Computed values

- BaCuO2 in Cmcm: DFT-r2SCAN average electron effective mass 2.90 m_0
- KSr<sub>3</sub>RhO<sub>6</sub> in R-3c, No. 167: DFT-r2SCAN average electron effective mass 9.40 m_0
- K<sub>2</sub>TiSeS<sub>2</sub> in Cmcm, No. 63: r2SCAN+rVV10 average electron effective mass 0.99 m_0
- KPbPaS<sub>4</sub> in Imma, No. 74: r2SCAN+rVV10 average electron effective mass 7.40 m_0
- Ba<sub>2</sub>UZrO<sub>6</sub> in C2/m, No. 12: r2SCAN+U average electron effective mass 2.90 m_0
- NaPuF<sub>5</sub> in P-1, No. 2: DFT-r2SCAN average electron effective mass 24.00 m_0
- Cs<sub>2</sub>NaLiTe<sub>2</sub> in P-4m2, No. 115: r2SCAN+rVV10 average electron effective mass 0.59 m_0
- TlHgBr<sub>2</sub>F in P2<sub>1</sub>/m, No. 11: r2SCAN+rVV10 average electron effective mass 0.86 m_0
- AuGaS2 in I-42d: DFT-r2SCAN average electron effective mass 0.10 m_0
- RbGaAl2Br8 in R-3: r2SCAN+rVV10 average electron effective mass 0.54 m_0
- chalcopyrite CuAlS2 in I-42d: DFT-r2SCAN average electron effective mass 0.39 m_0 [experiment: electron mass 0.12 m_e (single crystal, exciton reflectivity analysis)]
- C8H18N2O4 in C2/m: r2SCAN+rVV10 average electron effective mass 2.50 m_0
- KYbMo2O8 in Pbcn: DFT-r2SCAN average electron effective mass 15.00 m_0
- Sr<sub>5</sub>ZrTi<sub>4</sub>O<sub>15</sub> in Cmmm, No. 65: DFT-r2SCAN average electron effective mass 0.94 m_0
- Tl6SeS2 in P31m: r2SCAN+rVV10 average electron effective mass 0.51 m_0
- LiMnO(AsO<sub>4</sub>) in P-1, No. 2: r2SCAN+U average electron effective mass 4.00 m_0
- SrTiSiO<sub>5</sub> in C2/c, No. 15: DFT-r2SCAN average electron effective mass 2.20 m_0
- TlPb<sub>2</sub>Cl<sub>5</sub> in P2<sub>1</sub>/c, No. 14: r2SCAN+rVV10 average electron effective mass 0.84 m_0
- C14H15NO2 in Aea2: r2SCAN+rVV10 average electron effective mass 2.60 m_0
- C7H6ClN5Zn in Cc: r2SCAN+rVV10 average electron effective mass 4.00 m_0
- AgCuZnSnTe4 in I-4: HSE06 with spin–orbit coupling average electron effective mass 0.17 m_0
- Pd<sub>2</sub>OF<sub>2</sub> in I4<sub>1</sub>/amd, No. 141: DFT-r2SCAN average electron effective mass 3.00 m_0
- K4CuNi3F12 in Im-3m: r2SCAN+U average electron effective mass 10.00 m_0
- NaNbN2 in R-3m: DFT-r2SCAN average electron effective mass 0.69 m_0